Simulation summary

formula	space group	functional	first-neighbor distance r(Li–F) [angstrom]	first-neighbor distance r(Cu–F) [angstrom]
LiCu2F5	Cmcm, orthorhombic	r2SCAN+U	1.86	1.88